S-modified Mo(100) (2.5 S nm⁻² added to the bare surface), recoil ejection of Mo from the surface, outward kick perpendicular to the surface on the Mo atom (9 Mo-Mo plus 1 Mo-S surface bonds, 0.98 Å below the top atom), 0.79 nm² supercell at 0 K
functional: PBEsol on r²SCAN geometries
remark: the same calculation in r2SCAN missed its lab check on differences between elements' cohesive energies
unrelaxed binding energy of Mo (cost of removal as a neutral atom, all atoms fixed): 8.27 eV

rearranged form of bare monoclinic HfO2(001), then modified (added HCl: 0.9 per nm²), recoil ejection of Cl from the surface, chlorine at a depth of 0.86 Å from the slab's highest atom, attached through 2 Cl–Hf bonds, recoiling perpendicularly outward, 0 K, 1.06 nm² cell
functional: HSE06 on r²SCAN geometries
remark: not checked against measurements
unrelaxed binding energy of Cl (cost of removal as a neutral atom, all atoms fixed): 5.78 eV

Cl-modified Al(110) (6.7 Cl nm⁻² added to the bare surface), recoil ejection of Cl from the surface, chlorine at the very top of the slab, attached through 1 Cl–Al bond, recoiling perpendicularly outward, 0 K, 0.90 nm² cell
functional: r²SCAN+rVV10 on r²SCAN geometries
remark: the same calculation in r2SCAN missed its lab check on differences between elements' cohesive energies
unrelaxed binding energy of Cl (cost of removal as a neutral atom, all atoms fixed): 3.83 eV

Cl-modified Cu(110) (11.2 Cl nm⁻² added to the bare surface), recoil ejection of Cu from the surface, outward kick perpendicular to the surface on the Cu atom (3 Cu-Cu plus 3 Cu-Cl surface bonds, 0.84 Å below the top atom), 0.72 nm² supercell at 0 K
functional: DFT-r2SCAN
remark: this method missed its lab check on differences between elements' cohesive energies
unrelaxed binding energy of Cu (cost of removal as a neutral atom, all atoms fixed): 5.15 eV